DFT results

An In atom (bonded to 5 O at 2.09 to 2.19 Å) in amorphous InGaZnO4 cooled from the melt at 270 K/ps (melt-quench model no. 7, without defects) was studied in HSE06 on r2SCAN geometries (remark: such values missed their lab check, which had only other elements; a learned potential made the glass), where its ¹¹⁵In nuclear quadrupole coupling constant (C_Q) equals 231 MHz.